Simulation summary

At the HSE06 hybrid DFT level, a Si vacancy with added 3 H near the interface of pseudomorphic Si0.75Ge0.25 on Si(001) (3.4 Å into the Si0.75Ge0.25 from interface 1) (remark: one site in one model; shallow levels aren't counted) shows a stable charge with the Fermi level at the VBM of Si0.75Ge0.25 of 1 e and a stable charge with the Fermi level at the CBM of Si0.75Ge0.25 of -1 e.